Simulation summary

Cd2UOsO8 [Cmmm] | r²SCAN + SOC | valence-band spin splitting: 0.00 meV | VB spin-splitting coefficient α: 0.00 eV Å | magnitude of the conduction-band spin splitting: 0.00 meV | spin-splitting strength α in the conduction band: 0.00 eV Å
β-I3InO9 | r²SCAN + SOC | valence-band spin splitting: 0.00 meV | VB spin-splitting coefficient α: 0.00 eV Å | magnitude of the conduction-band spin splitting: 0.00 meV | spin-splitting strength α in the conduction band: 0.00 eV Å
Rb4Re6S13 [C2/c, monoclinic] | r²SCAN + SOC | valence-band spin splitting: 0.00 meV | VB spin-splitting coefficient α: 0.00 eV Å | magnitude of the conduction-band spin splitting: 0.00 meV | spin-splitting strength α in the conduction band: 0.00 eV Å
C2H9N9O [P-1, triclinic] | r²SCAN + SOC | valence-band spin splitting: 0.00 meV | VB spin-splitting coefficient α: 0.00 eV Å | magnitude of the conduction-band spin splitting: 0.00 meV | spin-splitting strength α in the conduction band: 0.00 eV Å
LiNO3 [R-3c] | r²SCAN + SOC | valence-band spin splitting: 0.00 meV | VB spin-splitting coefficient α: 0.00 eV Å | magnitude of the conduction-band spin splitting: 0.00 meV | spin-splitting strength α in the conduction band: 0.00 eV Å
Ba2F2Se2Zn [P-4m2, tetragonal] | r²SCAN + SOC | valence-band spin splitting: 0.00 meV | VB spin-splitting coefficient α: 0.09 eV Å | magnitude of the conduction-band spin splitting: 0.00 meV | spin-splitting strength α in the conduction band: 0.10 eV Å
K3InCl6 [P21/c] | r²SCAN + SOC | valence-band spin splitting: 0.00 meV | VB spin-splitting coefficient α: 0.00 eV Å | magnitude of the conduction-band spin splitting: 0.00 meV | spin-splitting strength α in the conduction band: 0.00 eV Å
V4Co5Sb5 [I-4] | r²SCAN + SOC | valence-band spin splitting: 0.00 meV | VB spin-splitting coefficient α: 0.07 eV Å | magnitude of the conduction-band spin splitting: 0.00 meV